First-principles data

PET-OMat-S (machine-learned potential) predicts that LiCuAl2Se2S2 (No. 81) (2 + 2 superlattice) has a G_VRH of 25.76 GPa, a Hill Young's modulus EH of 66.87 GPa, a νH of 0.298, a longitudinal wave speed cL in a polycrystal of 5.103 km/s, a polycrystalline transverse sound velocity of 2.738 km/s and a Debye temperature from elastic wave velocities of 330.3 K. PET-MAD-S 1.6+D3(BJ) (machine-learned potential) gives KCuC2 (P4/mmm) a G_VRH of 17.45 GPa, a Hill Young's modulus EH of 44.99 GPa, a c11 of 29.57 GPa, a c12 of 17.30 GPa, a c13 of -1.34 GPa and a c33 of 355.8 GPa. PET-OMAD-S (machine-learned potential) predicts that HfTiV4Mo2N4 (No. 31) (2 + 2 superlattice) has a G_VRH of 79.89 GPa, a Hill Young's modulus EH of 208.7 GPa, a νH of 0.306, a longitudinal wave speed cL in a polycrystal of 5.936 km/s, a polycrystalline transverse sound velocity of 3.136 km/s and a Debye temperature from elastic wave velocities of 461.7 K. MACE-MPA-0 (machine-learned potential) gives NbMo2Co3 (No. 187) a G_VRH of 39.19 GPa, a Hill Young's modulus EH of 110.6 GPa, a c11 of 274.4 GPa, a c12 of 218.1 GPa, a c13 of 133.1 GPa and a c33 of 359.3 GPa. MACE-MPA-0 (machine-learned potential) gives Mo2AsP (No. 25) (1 + 1 superlattice) a G_VRH of 122.5 GPa, a Hill Young's modulus EH of 308.4 GPa, a νH of 0.258, a longitudinal wave speed cL in a polycrystal of 6.751 km/s, a polycrystalline transverse sound velocity of 3.854 km/s and a Debye temperature from elastic wave velocities of 517.2 K. PET-OMat-S (machine-learned potential) predicts that CoPt3Al2 (No. 8) has a G_VRH of 63.38 GPa, a Hill Young's modulus EH of 169.6 GPa, a highest Γ-point phonon frequency of the simulation cell of 349.2 1/cm, a νH of 0.338, a longitudinal wave speed cL in a polycrystal of 4.382 km/s and a polycrystalline transverse sound velocity of 2.167 km/s. MEAM (force field) predicts that Mn5Fe (No. 65) has a G_VRH of 41.49 GPa, a Hill Young's modulus EH of 113.3 GPa, a highest Γ-point phonon frequency of the simulation cell of 201.9 1/cm, a νH of 0.366, a longitudinal wave speed cL in a polycrystal of 5.152 km/s and a polycrystalline transverse sound velocity of 2.368 km/s. MACE-MPA-0 (machine-learned potential) gives Zn2Cd2SeTe3 (R3m) (2 + 2 superlattice) a G_VRH of 16.21 GPa, a Hill Young's modulus EH of 42.89 GPa, a c11 of 65.65 GPa, a c12 of 28.63 GPa, a c13 of 24.83 GPa and a c33 of 76.43 GPa. MACE-MPA-0 (machine-learned potential) predicts that YBiIn2O6 (No. 164) (1 + 1 superlattice) has a G_VRH of 51.61 GPa, a Hill Young's modulus EH of 137.6 GPa, a highest Γ-point phonon frequency of the simulation cell of 603.9 1/cm, a νH of 0.333, a longitudinal wave speed cL in a polycrystal of 5.491 km/s and a polycrystalline transverse sound velocity of 2.747 km/s. EAM (force field) predicts that Ti6NiPt (No. 210) (2 + 2 superlattice) has a G_VRH of 28.71 GPa, a Hill Young's modulus EH of 79.71 GPa, a νH of 0.388, a longitudinal wave speed cL in a polycrystal of 4.830 km/s, a polycrystalline transverse sound velocity of 2.064 km/s and a Debye temperature from elastic wave velocities of 271.9 K. MACE-MPA-0 (machine-learned potential) gives ZrScCu4Ag6 (No. 31) (2 + 2 superlattice) a G_VRH of 43.74 GPa, a Hill Young's modulus EH of 115.2 GPa, a νH of 0.317, a longitudinal wave speed cL in a polycrystal of 4.351 km/s, a polycrystalline transverse sound velocity of 2.253 km/s and a Debye temperature from elastic wave velocities of 294.0 K. GGA-PBEsol predicts that Ti4Fe3Ir (P4/mmm) has a G_VRH of 83.14 GPa, a Hill Young's modulus EH of 220.9 GPa, a c11 of 348.1 GPa, a c12 of 131.1 GPa, a c13 of 162.5 GPa and a c33 of 320.5 GPa. PET-MAD-S 1.6 (machine-learned potential) predicts that Pd6SnPb (No. 166) (2 + 2 superlattice) has a G_VRH of 49.19 GPa, a Hill Young's modulus EH of 131.2 GPa, a νH of 0.334, a longitudinal wave speed cL in a polycrystal of 4.032 km/s, a polycrystalline transverse sound velocity of 2.015 km/s and a Debye temperature from elastic wave velocities of 264.2 K. MACE-MPA-0 (machine-learned potential) predicts that Ba2TaNbO6 (No. 123) (1 + 1 superlattice) has a G_VRH of 73.60 GPa, a Hill Young's modulus EH of 191.0 GPa, a νH of 0.297, a longitudinal wave speed cL in a polycrystal of 5.828 km/s, a polycrystalline transverse sound velocity of 3.130 km/s and a Debye temperature from elastic wave velocities of 429.2 K. PET-OMat-S (machine-learned potential) predicts that Zn2TeSe (I-42d) has a G_VRH of 23.59 GPa, a Hill Young's modulus EH of 60.80 GPa, a c11 of 67.61 GPa, a c12 of 37.66 GPa, a c13 of 38.37 GPa and a c33 of 67.51 GPa. PET-MAD-S 1.6 (machine-learned potential) gives InGa2AsPSb (Pmn21) (2 + 2 superlattice) a G_VRH of 32.75 GPa, a Hill Young's modulus EH of 82.65 GPa, a νH of 0.262, a Vickers hardness predicted by an empirical model of 4.945 GPa, a longitudinal wave speed cL in a polycrystal of 4.401 km/s and a polycrystalline transverse sound velocity of 2.500 km/s. PET-MAD-S 1.6 (machine-learned potential) gives TaTiSi (No. 127) (1 + 1 superlattice) a G_VRH of 97.84 GPa, a Hill Young's modulus EH of 242.8 GPa, a νH of 0.240, a longitudinal wave speed cL in a polycrystal of 5.625 km/s, a polycrystalline transverse sound velocity of 3.288 km/s and a Debye temperature from elastic wave velocities of 433.4 K. MACE-MPA-0 (machine-learned potential) gives HfSnTe4 (No. 156) (1 + 1 superlattice) (remark: doubtful: it relaxed to a cell whose proportions differ from the given one's by over 8%) a G_VRH of 9.23 GPa, a Hill Young's modulus EH of 22.82 GPa, a highest Γ-point phonon frequency of the simulation cell of 164.4 1/cm and a νH of 0.237. r²SCAN predicts that Pb2SeS (No. 166) (1 + 1 superlattice) has a G_VRH of 30.69 GPa, a Hill Young's modulus EH of 77.56 GPa, a νH of 0.264, a longitudinal wave speed cL in a polycrystal of 3.506 km/s, a polycrystalline transverse sound velocity of 1.986 km/s and a Debye temperature from elastic wave velocities of 216.4 K. PET-OMat-S (machine-learned potential) predicts that InAl2GaAs2Sb2 (No. 1) has a G_VRH of 29.66 GPa, a Hill Young's modulus EH of 74.60 GPa, a highest Γ-point phonon frequency of the simulation cell of 332.4 1/cm, a νH of 0.258, a Vickers hardness predicted by an empirical model of 4.479 GPa and a longitudinal wave speed cL in a polycrystal of 4.411 km/s. SevenNet-l3i5 (machine-learned potential) predicts that FeCoPd3 (No. 160) has a G_VRH of 69.76 GPa, a Hill Young's modulus EH of 183.1 GPa, a c11 of 290.2 GPa, a c12 of 116.0 GPa, a c13 of 82.04 GPa and a c33 of 322.6 GPa. DFT-LDA predicts that Co4Ag2AlSn (No. 123) (1 + 1 superlattice) (remark: doubtful) has a G_VRH of 46.56 GPa, a Hill Young's modulus EH of 128.8 GPa, a c11 of 318.0 GPa, a c12 of 70.22 GPa, a c13 of 183.6 GPa and a c33 of 179.8 GPa. SevenNet-0 (machine-learned potential) predicts that HfPtCo2Ni2 (P-4m2) (2 + 2 superlattice) has a G_VRH of 57.97 GPa, a Hill Young's modulus EH of 157.8 GPa, a νH of 0.362, a longitudinal wave speed cL in a polycrystal of 4.514 km/s, a polycrystalline transverse sound velocity of 2.102 km/s and a Debye temperature from elastic wave velocities of 300.9 K. PET-OMAD-S (machine-learned potential) gives Cs2TeSeS4 (No. 1) a G_VRH of 6.33 GPa, a Hill Young's modulus EH of 16.69 GPa, a highest Γ-point phonon frequency of the simulation cell of 454.2 1/cm, a νH of 0.318, a longitudinal wave speed cL in a polycrystal of 2.502 km/s and a polycrystalline transverse sound velocity of 1.292 km/s. PET-OMat-S (machine-learned potential) gives W4B3C3 (No. 12) (2 + 2 superlattice) a G_VRH of 92.96 GPa, a Hill Young's modulus EH of 251.7 GPa, a νH of 0.354, a longitudinal wave speed cL in a polycrystal of 5.577 km/s, a polycrystalline transverse sound velocity of 2.651 km/s and a Debye temperature from elastic wave velocities of 410.9 K. GGA-PBEsol gives CrHfCN (No. 51) (2 + 2 superlattice) a G_VRH of 162.2 GPa, a Hill Young's modulus EH of 398.6 GPa, a νH of 0.229, a longitudinal wave speed cL in a polycrystal of 6.700 km/s, a polycrystalline transverse sound velocity of 3.974 km/s and a Debye temperature from elastic wave velocities of 601.0 K. SevenNet-0 (machine-learned potential) predicts that WCr5 (No. 65) has a G_VRH of 35.18 GPa, a Hill Young's modulus EH of 100.2 GPa, a highest Γ-point phonon frequency of the simulation cell of 304.2 1/cm, a νH of 0.425, a longitudinal wave speed cL in a polycrystal of 5.213 km/s and a polycrystalline transverse sound velocity of 1.885 km/s. MACE-MPA-0 (machine-learned potential) predicts that LaSc3As2P2 (No. 65) (1 + 1 superlattice) has a G_VRH of 52.02 GPa, a Hill Young's modulus EH of 129.0 GPa, a highest Γ-point phonon frequency of the simulation cell of 299.6 1/cm, a νH of 0.240, a longitudinal wave speed cL in a polycrystal of 5.740 km/s and a polycrystalline transverse sound velocity of 3.358 km/s. rigid-ion Morse (force field) gives Mg2ZrTiO6 (No. 146) (1 + 1 superlattice) a G_VRH of 98.82 GPa, a Hill Young's modulus EH of 253.3 GPa, a highest Γ-point phonon frequency of the simulation cell of 846.7 1/cm, a νH of 0.282, a longitudinal wave speed cL in a polycrystal of 8.713 km/s and a polycrystalline transverse sound velocity of 4.803 km/s. PET-OMAD-S (machine-learned potential) gives PtSiGe (No. 123) (2 + 2 superlattice) a G_VRH of 19.20 GPa, a Hill Young's modulus EH of 54.85 GPa, a νH of 0.429, a longitudinal wave speed cL in a polycrystal of 3.988 km/s, a polycrystalline transverse sound velocity of 1.409 km/s and a Debye temperature from elastic wave velocities of 185.7 K. HSE gives AgGaSeS (P-4m2) (2 + 2 superlattice) a G_VRH of 21.70 GPa, a Hill Young's modulus EH of 58.12 GPa, a c11 of 101.2 GPa, a c12 of 26.93 GPa, a c13 of 49.40 GPa and a c33 of 88.48 GPa. SevenNet-0 (machine-learned potential) predicts that W2IrPt (No. 25) (1 + 1 superlattice) has a G_VRH of 71.44 GPa, a Hill Young's modulus EH of 200.4 GPa, a highest Γ-point phonon frequency of the simulation cell of 141.4 1/cm, a νH of 0.402, a longitudinal wave speed cL in a polycrystal of 4.651 km/s and a polycrystalline transverse sound velocity of 1.880 km/s.